Calculated properties

dissociative electron attachment to gas-phase C2H5F yielding F⁻ and C2H5, parent molecule: fluoroethane | PBE0-D3(BJ)//ωB97X-D3(BJ) (remark: not checked against measurements) | thermodynamic energy threshold E_thr at 0 K 1.47 eV
elementary step CH3C(O)2CHC(CH3)O* + * → CH3C(CH)O* + CH3C(O)O* on Ru(0001) | r2SCAN+rVV10//rev-vdW-DF2 (remark: not checked against measurements) | energy of reaction with all species adsorbed separately -1.09 eV
the CsCl-type IrAl(110) / C11b WSi2(110) junction, listed from the bottom up, matched at 11:8 surface cells, strained by up to 1.9%, each crystal's close-packed rows turned from the last one's by 13° | r2SCAN + Landauer transport (remark: this method missed its lab check on sharp joins of pure metals; an idealized interface; sensitive to the cell, as the crystal has few channels) | Sharvin-corrected specific resistance 21.8 fΩ m² | mean electron reflection coefficient for incidence from the bottom IrAl layer 88.5 % | ⟨R⟩ from the top WSi2 side 71.6 % | G/A (Landauer) 0.03667 ×10¹⁵ S/m²
α-quartz silica, O–P defect pair (O_i–P_Si), charge +1, C1 symmetry, local vibrational mode: the 2nd highest of 2, shared by the defect's P and O, in a phonon gap | r2SCAN meta-GGA (remark: its lab check passed, but had no case like this) | harmonic wavenumber ν̃ 922 1/cm | harmonic wavenumber after ¹⁶O → ¹⁸O isotopic substitution of the defect's oxygen 905 1/cm | harmonic vibrational frequency with one ¹⁶O atom 1.47 Å from the defect's O replaced by ¹⁸O 904 1/cm
C54 TiSi2(001) / about 10 Å of melt-quenched TaN / C54 TiSi2(001) junction, the lowest in energy of 3 small samples, listed from the bottom up, close-packed rows parallel, with a the shortest axis and c the longest | r2SCAN meta-GGA (remark: this method missed its lab check; a learned potential made the glass; the parted faces rebuild; it has moments that may be an artifact) | work of separation with relaxation, at the weakest rigid cut 2.94 J m⁻²
gaseous Ta(NH2), name: amidotantalum | ωB97X-D3(BJ) | ZPE correction 0.652 eV
amorphous In-W-Zn-O (In:W:Zn = 3:1:2) | DD-RSH-CAM (Thomas-Fermi range) (remark: a learned potential made the glass; not checked against measurements; this method's gaps are too wide, to judge by measurements on In-Ga-Zn oxides; larger cells give narrower gaps) | calculated E_g with tail states 4.47 eV
individual Cl atom on a suspended, defect-free hexagonal bilayer SiO2 membrane | transition-state theory on rev-vdW-DF2 on r2SCAN+rVV10 geometries (remark: not checked against measurements; the atom probably desorbs more easily than it passes; rough, by a factor of ten or more; no tunnelling) | log₁₀(k/s⁻¹) for through-sheet barrier crossing from the landing site at 25 °C 0.7 | log₁₀(k/s⁻¹) for through-sheet barrier crossing from the landing site at 400 °C 6.5
amorphous In-Ga-Zn-O (In:Ga:Zn = 2:1:2), In atom (bonded to 5 O and 1 H; to 6 O without the defect; 2.18 Å from the defect) at an O vacancy holding one H (charge +1; as H on metal; the missing O was bonded to 1 In, 1 Ga and 1 Zn; nearest metals Ga at 1.8 Å, Zn at 1.9 Å, In at 2.2 Å, In at 3.5 Å and Ga at 3.5 Å) | HSE06 on r2SCAN geometries (remark: such values missed their lab check, which had only other elements; a learned potential made the glass) | ¹¹⁵In nuclear quadrupole coupling constant (C_Q) -253 MHz
gaseous dimanganese decacarbonyl (Mn2(CO)10), Mn atom (bonded to 5 C and Mn; one of 2 alike), molecule in vacuo | PBEsol ΔSCF on r2SCAN+rVV10 geometries (remark: its lab check passed, but lacked some of these elements; its calibration, in a metal, may not carry over; less sure for a transition metal in a compound) | Mn 2p3/2 binding energy (referenced to the vacuum level, calibrated to one measured line) 646.97 eV
tetragonal (P42/nmc) Hf0.5Zr0.5O2 with Ba on 3.12% of the cation sites and compensating vacancies on 1.56% of the O sites, clamped to the polar phase's (001) plane at 0% biaxial strain, in its own lowest orientation, one quasi-random Zr16Hf15BaO63 cell | DFT (PBEsol) (remark: the same calculation in r2SCAN+rVV10 missed its lab check; the tetragonal cell is distorted, and is tetragonal only on average) | mean static relative permittivity at constant strain 35.4 | clamped static out-of-plane κ for a fourfold axis lying in the film plane 36.8 | lowest principal static dielectric constant at constant strain 31.9 | second-largest principal static permittivity at constant strain 36.7 | largest principal static relative permittivity ε^S 37.6
amorphous In-Ga-Zn-O (In:Ga:Zn = 1:4:1), Ga atom (bonded to 4 O at 1.80 to 1.94 Å), quenched sample no. 2, free of defects | r2SCAN with semicore states (remark: such values missed their lab check; a learned potential made the glass; the sign means little, as η is near 1) | ⁷¹Ga QCC (C_Q) 24.9 MHz
perovskite superlattice with SrTiO3 and SrHfO3 layered parallel to the (111) plane, alternating 3 and 1 cation planes, zero stress | DFT-LDA (remark: not checked against measurements) | relative energy ΔE referenced to 0.75 perovskite SrTiO3 and 0.25 perovskite SrHfO3 59.6 meV per formula unit
gas-phase NH2⁺ formation via e⁻ + SiH(NH2) → SiH + NH2⁺ + 2e⁻ | PBE0-D3(BJ)//ωB97X-D3(BJ) (remark: not checked against measurements) | thermodynamic energy threshold E_thr at 0 K 15.50 eV
gas-phase dissociative electron attachment e⁻ + GeMeF2 → GeF2 + CH3⁻ | ωB97M-V//ωB97X-D3(BJ) (remark: not checked against measurements) | thermodynamic energy threshold E_thr at 0 K 0.89 eV
hydroxylated monoclinic HfO2(-111), with 2.3 terminal OH and 2.3 bridging OH per nm², surface O atom (bonded to O and 3 Hf; 2.2 Å below the adsorbate-free surface's top heavy atom; one of 2 alike) beside reacted ClF3 (split into ClF2 (on Hf) and F (on Hf)), coverage 0.76 per nm² | r2SCAN on r2SCAN+rVV10 geometries (remark: other products may be lower; less sure, as electrons probably drifted into a level that the hole pulls down) | Bader charge on core-ionised O, counting the hole's positive charge -0.42 e
bare W(110), reaction [C3H7O]* + HfCl4 → Cl* + [C3H7O]HfCl3 at a full inhibitor layer of isopropanol (bound by iPrOH → C3H7O* + ½ H2; 4.0 per nm²), 1.48 nm² cell | optB88-vdW//r2SCAN+rVV10 (remark: not checked against measurements) | reaction energy before product desorption, relative to the separated reactants -1.05 eV
B-tantalum pentoxide, Ag interstitial defect (Ag_i) | HSE06 + a hydrogenic model with r2SCAN's band mass (remark: a lower state may be missing; less sure for a partly filled d or f shell; the host's gap is unsure; this method missed its lab check) | (+1/0) defect level above the top of the valence band 4.73 eV | donor ionization energy (+1/0) 0.03 eV
orthorhombic MoPt2 intermetallic [Immm, #71], crystal structure from r²SCAN, cell edges a, b, c in order of increasing length | r2SCAN + Boltzmann transport with a constant mean free path (remark: this method missed its lab check; the lattice has imaginary phonons at 295 K in one or more functionals; so anisotropic that a polycrystal's value can lie far from the mean) | ordinary low-field Hall coefficient R_H for B ∥ a at 295 K (negative for electrons) 1.66 ×10⁻¹⁰ m³/C | ordinary low-field Hall coefficient R_H for B ∥ b at 295 K (negative for electrons) 0.174 ×10⁻¹⁰ m³/C | weak-field ordinary Hall constant at 295 K for a c-axis field (positive if hole-like) 1.32 ×10⁻¹⁰ m³/C | directional mean of the ordinary Hall coefficient for ω_cτ ≪ 1 at 295 K (R_H < 0 for electrons) 1.05 ×10⁻¹⁰ m³/C
pristine Mo(110), reaction Hf(NMe2)4 → C8H23HfN4* + H* (by C-H scission; Hf(NMe2)4 = tetrakis(dimethylamido)hafnium) at a full inhibitor layer of acetylacetone (enol) (bound by Hacac → C5H7O2* + ½ H2; 3.3 per nm²), 1.54 nm² periodic slab, gas held at 10 Pa | transition-state theory on optB88-vdW//r2SCAN+rVV10 (remark: not checked against measurements; a product has no bond to the surface, and might desorb; with estimated vibrations) | log k_b (base 10, backward reaction, s⁻¹) at 250 °C 1.8
reaction TiF3(OH)(g) + e⁻ → TiF3⁺(g) + OH⁻(g) + e⁻ | B2GP-PLYP-D3(BJ)//ωB97X-D3(BJ) (remark: not checked against measurements) | thermodynamic energy threshold E_thr at 0 K 12.21 eV
gas-phase reaction Al(CH3CH(CH3)O)(CH3)2 → Al(CH3)2 + CH3CH(CH3)O | ωB97M-V//PBE0-D3(BJ) (remark: not checked against measurements) | enthalpy change for the reaction at 298 K 497.2 kJ mol⁻¹
dissociation of adsorbed CH2C into adsorbed CHC and H on Mo/N-terminated β-Mo2N(001) | r2SCAN+rVV10//rev-vdW-DF2 (remark: the same calculation in rev-vdW-DF2 missed its lab check; the program warned about an electronic state) | E_a from the adsorbed reactant 0.79 eV
amorphous Al2O3/bixbyite In2O3(001) heterostructure containing a near-interface N_O center with extra H, distance to interface 1: 2.5 Å, bixbyite In2O3 side | HSE06 hybrid DFT (remark: one site in one model; shallow levels aren't counted; the passivant doesn't stay bonded at the defect; its depth differs with its charge) | lowest-energy charge state when the Fermi level lies at the valence band edge of bixbyite In2O3 4 e | stable charge state with the Fermi level at the conduction band minimum of bixbyite In2O3 0.00 e